First-principles data

HfF4 (bulk) in C2/c, etch reaction HfF4(s) + Hacnac(g) → HfF3(acnac)(g) + HF(g) (acnac = 4-iminopent-2-en-2-olate)
functional: HSE06-D3(BJ)//r2SCAN+rVV10
remark: only r2SCAN+rVV10 has a lab check's verdict
overall reaction energy per atom removed: 2.12 eV